Calculated properties

PBEsol + Landauer transport gives the Σ9 (221)[1-10] symmetric tilt grain boundary in rock-salt TaC (remark: the same calculation in r2SCAN missed its lab check on pure metals' clean boundaries) a resistance-area product of 1.33 fΩ m², an average reflection probability R of 59.8 % and a Landauer conductance per unit area of 0.4495 ×10¹⁵ S/m².
LAK + Landauer transport gives the CsCl-type IrAl(110) / Si-terminated fluorite NiSi2(111) junction (listed from the bottom up, strained by up to 1.6%, each crystal's close-packed rows turned from the last one's by 9°) (remark: the same calculation in r2SCAN missed its lab check on sharp joins of pure metals; an idealized interface) a resistance-area product of 7.39 fΩ m², an avg. electron reflectance as seen from the bottom IrAl side of 65.3 %, a mean reflection probability, electrons incident from upper NiSi2 of 81.7 % and a Landauer conductance per unit area of 0.09939 ×10¹⁵ S/m².
PBEsol + Landauer transport gives the Cu(fcc)/W(bcc, 7 ML)/Cu(fcc) stack in the (111)/(110)/(111) orientation (listed from the bottom up, matched at 9:7:9 surface cells, strained by up to 1.7%, each crystal's close-packed rows turned from the last one's by 7° then 7°, the two leads twinned) (remark: the same calculation in r2SCAN missed its lab check on sharp joins of pure metals; an idealized interface) a resistance-area product of 3.39 fΩ m², an average reflection probability R of 79.1 % and a Landauer conductance per unit area of 0.2332 ×10¹⁵ S/m².
PBEsol + Landauer transport gives the asymmetric 45.0° tilt grain boundary about [110], (-2 2 7)/(-5 5 3) in CsCl-type RuAl (remark: the same calculation in r2SCAN missed its lab check on pure metals' clean boundaries; a lower structure may exist) a resistance-area product of 1.38 fΩ m², an average electron reflection coefficient, incident from the (-2 2 7) grain of 64.4 %, an average electron reflection coefficient, incident from the (-5 5 3) grain of 65.8 % and a Landauer conductance per unit area of 0.4727 ×10¹⁵ S/m².
LAK + Landauer transport gives the Σ5 (310)[001] symmetric tilt CSL boundary in Ag (fcc) (remark: the same calculation in r2SCAN missed its lab check) a resistance-area product of 0.142 fΩ m², an average reflection probability R of 11.1 % and a Landauer conductance per unit area of 0.7812 ×10¹⁵ S/m².
PBEsol + Landauer transport gives the [1-10]-tilt symmetric (118) grain boundary in MoSi2 (C11b structure) (remark: the same calculation in r2SCAN missed its lab check on pure metals' clean boundaries; sensitive to the cell, as the crystal has few channels) a resistance-area product of 9.81 fΩ m², an average reflection probability R of 59.9 % and a Landauer conductance per unit area of 0.06105 ×10¹⁵ S/m².
PBEsol + Landauer transport predicts that the hcp Ru(0001) / 3.1 O atoms per nm² / CsCl-type RuAl(110) junction (listed from the bottom up, matched at 15:8 surface cells, strained by up to 2%, close-packed rows parallel) (remark: the same calculation in r2SCAN missed its lab check on sharp joins of pure metals; an idealized interface) has a resistance-area product of 1.30 fΩ m², a mean probability of electron backscattering into the lower Ru for incidence from that side of 69.4 %, a mean reflection probability, electrons incident from upper RuAl of 62.8 % and a Landauer conductance per unit area of 0.5066 ×10¹⁵ S/m².
PBEsol + Landauer transport predicts that the interface between Al- and Al2-terminated θ-CuAl2(110) slabs with 3.3 interfacial N atoms per nm² (listed from the bottom up, close-packed rows parallel) (remark: the same calculation in r2SCAN missed its lab check on sharp joins of pure metals; an idealized interface) has a resistance-area product of 0.816 fΩ m², an average reflection probability R of 43.0 % and a Landauer conductance per unit area of 0.5265 ×10¹⁵ S/m².
PBEsol + Landauer transport gives the bcc Mo(001) / 4 atomic planes of rock-salt TiN(001) / bcc Mo(001) junction (listed from the bottom up, strained by up to 2.6%, close-packed rows parallel) (remark: the same calculation in r2SCAN missed its lab check on sharp joins of pure metals; an idealized interface) a resistance-area product of 5.21 fΩ m², an average reflection probability R of 87.4 % and a Landauer conductance per unit area of 0.1678 ×10¹⁵ S/m².
LAK + Landauer transport gives the Σ19 (532)[-111] symmetric tilt grain boundary in rock-salt TiN (remark: the same calculation in r2SCAN missed its lab check on pure metals' clean boundaries) a resistance-area product of 1.28 fΩ m², an average reflection probability R of 62.1 % and a Landauer conductance per unit area of 0.4861 ×10¹⁵ S/m².
LAK + Landauer transport gives the Σ5 (001) twist grain boundary in rock-salt TiC (remark: the same calculation in r2SCAN missed its lab check on pure metals' clean boundaries) a resistance-area product of 44.6 fΩ m², an average reflection probability R of 93.2 % and a Landauer conductance per unit area of 0.02090 ×10¹⁵ S/m².
PBEsol + Landauer transport gives the [1-210]-tilt symmetric grain boundary on (10-11) in hcp-Ti (remark: the same calculation in r2SCAN missed its lab check) a resistance-area product of 1.83 fΩ m², an average reflection probability R of 54.2 % and a Landauer conductance per unit area of 0.2953 ×10¹⁵ S/m².
LAK + Landauer transport gives the fcc Ir(111) / 6 atomic planes of Ta-terminated anti-CdI2-type Ta2N(0001) / fcc Ir(111) junction (listed from the bottom up, matched at 9:7:9 surface cells, strained by up to 0.2%, each crystal's close-packed rows turned from the last one's by 19° then 19°, the two leads aligned) (remark: the same calculation in r2SCAN missed its lab check on sharp joins of pure metals; an idealized interface) a resistance-area product of 1.33 fΩ m², an average reflection probability R of 71.2 % and a Landauer conductance per unit area of 0.5370 ×10¹⁵ S/m².
LAK + Landauer transport gives the Σ13 (320)[001] symmetric tilt grain boundary in rock-salt ZrN (remark: the same calculation in r2SCAN missed its lab check on pure metals' clean boundaries) a resistance-area product of 0.959 fΩ m², an average reflection probability R of 51.9 % and a Landauer conductance per unit area of 0.5404 ×10¹⁵ S/m².
PBEsol + Landauer transport predicts that the Σ27 (552)[1-10] symmetric tilt grain boundary in bcc Ta (remark: the same calculation in r2SCAN missed its lab check; may depend on the cell's size) has a resistance-area product of 0.804 fΩ m², an average reflection probability R of 58.6 % and a Landauer conductance per unit area of 0.7288 ×10¹⁵ S/m².
LAK + Landauer transport predicts that the asymmetric 45.0° grain boundary (4 -4 1)/(-1 -14 10) (Σ99) in bcc Mo (remark: the same calculation in r2SCAN missed its lab check) has a resistance-area product of 0.994 fΩ m², an average electron reflection coefficient, incident from the (4 -4 1) grain of 52.9 %, an average electron reflection coefficient, incident from the (-1 -14 10) grain of 53.2 % and a Landauer conductance per unit area of 0.5338 ×10¹⁵ S/m².
LAK + Landauer transport gives the bcc W(110) / 7 atomic planes of Ta-terminated rock-salt TaN(111) / fcc Cu(111) junction (listed from the bottom up, matched at 10:9:12 surface cells, strained by up to 4.1%, each crystal's close-packed rows turned from the last one's by 0° then 29°) (remark: the same calculation in r2SCAN missed its lab check on sharp joins of pure metals; an idealized interface; a lower structure may exist) a resistance-area product of 3.59 fΩ m², a mean probability of electron backscattering into the lower W for incidence from that side of 71.1 %, a R̄ (incident from top Cu) of 80.9 % and a Landauer conductance per unit area of 0.2118 ×10¹⁵ S/m².
LDA + Landauer transport predicts that the Σ13 (320)[001] symmetric tilt grain boundary in fluorite CoSi2 (remark: the same calculation in r2SCAN missed its lab check on pure metals' clean boundaries; a lower structure may exist; may depend on the cell's size; its magnetic state is unsure) has a resistance-area product of 2.06 fΩ m², an average reflection probability R of 62.6 % and a Landauer conductance per unit area of 0.3033 ×10¹⁵ S/m².
PBEsol + Landauer transport gives FeB-structured TiSi(010) on both sides of 3.1 O atoms per square nanometre (listed from the bottom up, close-packed rows parallel) (remark: the same calculation in r2SCAN missed its lab check on sharp joins of pure metals; an idealized interface; a lower structure may exist) a resistance-area product of 2.36 fΩ m², an average reflection probability R of 37.9 % and a Landauer conductance per unit area of 0.1605 ×10¹⁵ S/m².
PBEsol + Landauer transport gives the asymmetric 38.2° tilt grain boundary about [111], (0 1 -1)/(-5 8 -3) in fcc Cu (remark: the same calculation in r2SCAN missed its lab check) a resistance-area product of 0.187 fΩ m², an average electron reflection coefficient, incident from the (0 1 -1) grain of 19.1 %, an average electron reflection coefficient, incident from the (-5 8 -3) grain of 16.5 % and a Landauer conductance per unit area of 0.9507 ×10¹⁵ S/m².
LAK + Landauer transport predicts that the 83° (1 0 -1)/(-3 3 -2) asymmetric grain boundary in C11b WSi2 (remark: the same calculation in r2SCAN missed its lab check on pure metals' clean boundaries; sensitive to the cell, as the crystal has few channels) has a resistance-area product of 31.5 fΩ m², an average electron reflection coefficient, incident from the (1 0 -1) grain of 81.6 %, an average electron reflection coefficient, incident from the (-3 3 -2) grain of 80.9 % and a Landauer conductance per unit area of 0.02578 ×10¹⁵ S/m².
PBEsol + Landauer transport gives the interface between NaCl-type TaC(001) and fcc Ir(111) (listed from the bottom up, matched at 10:15 surface cells, strained by up to 1.9%, each crystal's close-packed rows turned from the last one's by 4°) (remark: the same calculation in r2SCAN missed its lab check on sharp joins of pure metals; an idealized interface) a resistance-area product of 1.56 fΩ m², an avg. electron reflectance as seen from the bottom TaC side of 54.8 %, a R̄ (incident from top Ir) of 77.5 % and a Landauer conductance per unit area of 0.4244 ×10¹⁵ S/m².
LAK + Landauer transport predicts that the fcc Ir(111) / Rh2Si-terminated MnP-type RhSi(101) junction (listed from the bottom up, matched at 12:3 surface cells, strained by up to 1.8%, close-packed rows parallel) (remark: the same calculation in r2SCAN missed its lab check on sharp joins of pure metals; an idealized interface; may not be converged; sensitive to the cell, as the crystal has few channels) has a resistance-area product of 5.98 fΩ m², a mean probability of electron backscattering into the lower Ir for incidence from that side of 93.9 %, a mean reflection probability, electrons incident from upper RhSi of 41.5 % and a Landauer conductance per unit area of 0.1133 ×10¹⁵ S/m².
LAK + Landauer transport gives the hcp Ru(0001) / Ca-terminated CrB-type CaSi(010) junction (listed from the bottom up, matched at 6:2 surface cells, strained by up to 2%, close-packed rows parallel) (remark: the same calculation in r2SCAN missed its lab check on sharp joins of pure metals; an idealized interface; may not be converged; sensitive to the cell, as the crystal has few channels; a lower structure may exist) a resistance-area product of 15.7 fΩ m², a mean probability of electron backscattering into the lower Ru for incidence from that side of 97.2 %, a mean reflection probability, electrons incident from upper CaSi of 55.5 % and a Landauer conductance per unit area of 0.04867 ×10¹⁵ S/m².